Simulation summary

| Crystal | Symmetry | Theory | Phonon energy at which the cumulative resistivity at 77 K reaches 50% of its total [meV] |
|---|---|---|---|
| YbPb | P4/mmm, #123 | r2SCAN | 6.8 |